Simulation summary

MgFeCl5 (#15)
functional: r²SCAN+U+rVV10
m*_DOS (electrons): 21 m_0
N_C (300 K): 2.4e+21 cm^-3
gap to the next-higher conduction band in the same spin channel: 0.00 eV
hole eff. mass: 11 m_0
hole DOS mass m_dh: 12 m_0
N_v at room temperature: 1e+21 cm^-3

cubic perovskite sodium tantalate
functional: r2SCAN
m*_DOS (electrons): 2.1 m_0
N_C (300 K): 7.7e+19 cm^-3
energy difference between the first and second conduction bands: 0.00 eV
hole eff. mass: 1.9 m_0
hole DOS mass m_dh: 9.2 m_0
N_v at room temperature: 7e+20 cm^-3

LaRuH5 (#71)
functional: r2SCAN
m*_DOS (electrons): 2.6 m_0
N_C (300 K): 1.1e+20 cm^-3
energy difference between the first and second conduction bands: 1.72 eV
hole eff. mass: 3.8 m_0
hole DOS mass m_dh: 4.2 m_0
N_v at room temperature: 2.2e+20 cm^-3

Ba3CaBi2O9 (#71)
functional: r2SCAN
m*_DOS (electrons): 0.47 m_0
N_C (300 K): 8.1e+18 cm^-3
energy difference between the first and second conduction bands: 1.73 eV
hole eff. mass: 2.7 m_0
hole DOS mass m_dh: 3.9 m_0
N_v at room temperature: 1.9e+20 cm^-3

Fe3(PO4)2·4H2O (#14)
functional: r²SCAN+U
m*_DOS (electrons): 9.0 m_0
N_C (300 K): 6.8e+20 cm^-3
gap to the next-higher conduction band in the same spin channel: 0.05 eV
hole DOS mass m_dh: 24 m_0
N_v at room temperature: 3e+21 cm^-3
splitting between the top valence band and the next same-spin band: 0.13 eV

K2Tl3InBr6 (#12)
functional: r²SCAN+rVV10
m*_DOS (electrons): 0.93 m_0
N_C (300 K): 2.2e+19 cm^-3
energy difference between the first and second conduction bands: 0.41 eV
hole eff. mass: 0.58 m_0
hole DOS mass m_dh: 1.8 m_0
N_v at room temperature: 6.2e+19 cm^-3

LiSc2NbN4 (Fmm2)
functional: r2SCAN
m*_DOS (electrons): 1.0 m_0
N_C (300 K): 2.6e+19 cm^-3
energy difference between the first and second conduction bands: 1.01 eV
hole eff. mass: 0.97 m_0
hole DOS mass m_dh: 1.8 m_0
N_v at room temperature: 6.3e+19 cm^-3

C18H12N4O4 (#2)
functional: r²SCAN+rVV10
m*_DOS (electrons): 7.8 m_0
N_C (300 K): 5.4e+20 cm^-3
energy difference between the first and second conduction bands: 0.01 eV
hole eff. mass: 6.2 m_0
hole DOS mass m_dh: 6.8 m_0
N_v at room temperature: 4.5e+20 cm^-3

beta-potassium carbonate
functional: r2SCAN
m*_DOS (electrons): 0.60 m_0
N_C (300 K): 1.2e+19 cm^-3
energy difference between the first and second conduction bands: 1.55 eV
hole eff. mass: 6.3 m_0
hole DOS mass m_dh: 10 m_0
N_v at room temperature: 8.3e+20 cm^-3

Cs3AmF7 (Cm)
functional: r2SCAN
m*_DOS (electrons): 15 m_0
N_C (300 K): 1.5e+21 cm^-3
gap to the next-higher conduction band in the same spin channel: 0.24 eV
energy separation to the opposite-spin conduction band minimum: 1.96 eV
hole DOS mass m_dh: 18 m_0
N_v at room temperature: 1.9e+21 cm^-3

Cs3VOF5 (I4mm)
functional: r²SCAN+U
m*_DOS (electrons): 5.1 m_0
N_C (300 K): 2.9e+20 cm^-3
gap to the next-higher conduction band in the same spin channel: 0.00 eV
energy separation to the opposite-spin conduction band minimum: 0.75 eV
hole DOS mass m_dh: 20 m_0
N_v at room temperature: 2.2e+21 cm^-3

NaLiTl2Cl8 (#82)
functional: r²SCAN+rVV10
m*_DOS (electrons): 0.52 m_0
N_C (300 K): 9.5e+18 cm^-3
energy difference between the first and second conduction bands: 0.98 eV
hole eff. mass: 4.7 m_0
hole DOS mass m_dh: 11 m_0
N_v at room temperature: 9.4e+20 cm^-3

Na2HgI4 (#227)
functional: r²SCAN+rVV10
m*_DOS (electrons): 0.24 m_0
N_C (300 K): 2.9e+18 cm^-3
energy difference between the first and second conduction bands: 0.14 eV
hole eff. mass: 1.5 m_0
hole DOS mass m_dh: 4.4 m_0
N_v at room temperature: 2.3e+20 cm^-3

C13H15N3O2 (#11)
functional: r²SCAN+rVV10
m*_DOS (electrons): 5.5 m_0
N_C (300 K): 3.2e+20 cm^-3
energy difference between the first and second conduction bands: 0.60 eV
hole eff. mass: 21 m_0
hole DOS mass m_dh: 12 m_0
N_v at room temperature: 1e+21 cm^-3

Sn3O2F2 (Pnma)
functional: r²SCAN+rVV10
m*_DOS (electrons): 2.2 m_0
N_C (300 K): 8e+19 cm^-3
energy difference between the first and second conduction bands: 0.00 eV
hole eff. mass: 1.9 m_0
hole DOS mass m_dh: 4.8 m_0
N_v at room temperature: 2.6e+20 cm^-3

K6MoP4 (#186)
functional: r²SCAN+rVV10
m*_DOS (electrons): 3.6 m_0
N_C (300 K): 1.7e+20 cm^-3
energy difference between the first and second conduction bands: 0.05 eV
hole eff. mass: 4.1 m_0
hole DOS mass m_dh: 3.1 m_0
N_v at room temperature: 1.4e+20 cm^-3

cubic cesium zirconium iodide
functional: r²SCAN+rVV10
m*_DOS (electrons): 5.0 m_0
N_C (300 K): 2.8e+20 cm^-3
energy difference between the first and second conduction bands: 0.00 eV
hole eff. mass: 1.1 m_0
hole DOS mass m_dh: 4.4 m_0
N_v at room temperature: 2.3e+20 cm^-3

C13H10Cl2N2O (P-1)
functional: r²SCAN+rVV10
m*_DOS (electrons): 11 m_0
N_C (300 K): 9.1e+20 cm^-3
energy difference between the first and second conduction bands: 0.27 eV
hole eff. mass: 9.5 m_0
hole DOS mass m_dh: 11 m_0
N_v at room temperature: 8.6e+20 cm^-3

CsTlGeSeS2 (C2/m)
functional: r²SCAN+rVV10
m*_DOS (electrons): 1.7 m_0
N_C (300 K): 5.4e+19 cm^-3
energy difference between the first and second conduction bands: 0.71 eV
hole eff. mass: 1.3 m_0
hole DOS mass m_dh: 3.4 m_0
N_v at room temperature: 1.6e+20 cm^-3

CaTi2O(PO4)2 (#62)
functional: r²SCAN+U
m*_DOS (electrons): 19 m_0
N_C (300 K): 2e+21 cm^-3
gap to the next-higher conduction band in the same spin channel: 0.00 eV
energy separation to the opposite-spin conduction band minimum: 0.61 eV
hole eff. mass: 9.5 m_0
hole DOS mass m_dh: 5.8 m_0

Bi4MnTe7 (C2/m)
functional: r²SCAN+rVV10
m*_DOS (electrons): 1.0 m_0
N_C (300 K): 2.6e+19 cm^-3
gap to the next-higher conduction band in the same spin channel: 0.00 eV
hole eff. mass: 1.1 m_0
hole DOS mass m_dh: 3.4 m_0
N_v at room temperature: 1.6e+20 cm^-3

RbCdNiCl6 (#5)
functional: r²SCAN+U+rVV10
m*_DOS (electrons): 12 m_0
N_C (300 K): 1e+21 cm^-3
gap to the next-higher conduction band in the same spin channel: 1.77 eV
hole eff. mass: 16 m_0
hole DOS mass m_dh: 15 m_0
N_v at room temperature: 1.4e+21 cm^-3

K3PmDy2S6 (C2/m)
functional: r²SCAN+rVV10
m*_DOS (electrons): 1.4 m_0
N_C (300 K): 4.1e+19 cm^-3
energy difference between the first and second conduction bands: 0.47 eV
hole eff. mass: 0.90 m_0
hole DOS mass m_dh: 1.7 m_0
N_v at room temperature: 5.3e+19 cm^-3

K3Pr2AcO6 (#12)
functional: r2SCAN
m*_DOS (electrons): 1.4 m_0
N_C (300 K): 4.1e+19 cm^-3
energy difference between the first and second conduction bands: 0.58 eV
hole eff. mass: 3.7 m_0
hole DOS mass m_dh: 5.8 m_0
N_v at room temperature: 3.5e+20 cm^-3

K4SnO3 (#61)
functional: r2SCAN
m*_DOS (electrons): 2.4 m_0
N_C (300 K): 9.1e+19 cm^-3
energy difference between the first and second conduction bands: 0.00 eV
hole eff. mass: 2.2 m_0
hole DOS mass m_dh: 2.6 m_0
N_v at room temperature: 1.1e+20 cm^-3

C17H11N5O2 (P-1)
functional: r²SCAN+rVV10
m*_DOS (electrons): 4.4 m_0
N_C (300 K): 2.3e+20 cm^-3
energy difference between the first and second conduction bands: 0.18 eV
hole eff. mass: 1.5 m_0
hole DOS mass m_dh: 4.5 m_0
N_v at room temperature: 2.4e+20 cm^-3

Rb3PmTb2Te6 (#12)
functional: r²SCAN+rVV10
m*_DOS (electrons): 1.3 m_0
N_C (300 K): 3.8e+19 cm^-3
energy difference between the first and second conduction bands: 0.22 eV
hole eff. mass: 0.53 m_0
hole DOS mass m_dh: 1.0 m_0
N_v at room temperature: 2.7e+19 cm^-3

C6H12N2O8S3Zn (#4)
functional: r²SCAN+rVV10
m*_DOS (electrons): 9.0 m_0
N_C (300 K): 6.8e+20 cm^-3
energy difference between the first and second conduction bands: 0.00 eV
hole eff. mass: 5.3 m_0
hole DOS mass m_dh: 7.3 m_0
N_v at room temperature: 5e+20 cm^-3

difluorophenol (#19)
functional: r²SCAN+rVV10
m*_DOS (electrons): 4.5 m_0
N_C (300 K): 2.4e+20 cm^-3
energy difference between the first and second conduction bands: 0.00 eV
hole eff. mass: 10 m_0
hole DOS mass m_dh: 14 m_0
N_v at room temperature: 1.4e+21 cm^-3

Li3LuAs2 (#164)
functional: r2SCAN
m*_DOS (electrons): 0.99 m_0
N_C (300 K): 2.5e+19 cm^-3
energy difference between the first and second conduction bands: 1.97 eV
hole eff. mass: 0.31 m_0
hole DOS mass m_dh: 0.49 m_0
N_v at room temperature: 8.6e+18 cm^-3

SrLa2O4 (Fd-3m)
functional: r2SCAN
m*_DOS (electrons): 0.52 m_0
N_C (300 K): 9.3e+18 cm^-3
energy difference between the first and second conduction bands: 0.10 eV
hole eff. mass: 4.4 m_0
hole DOS mass m_dh: 9.4 m_0
N_v at room temperature: 7.2e+20 cm^-3

Ga2UCl6 (#14)
functional: r²SCAN+U
m*_DOS (electrons): 15 m_0
N_C (300 K): 1.4e+21 cm^-3
gap to the next-higher conduction band in the same spin channel: 0.00 eV
energy separation to the opposite-spin conduction band minimum: 0.96 eV
hole eff. mass: 15 m_0
hole DOS mass m_dh: 7.8 m_0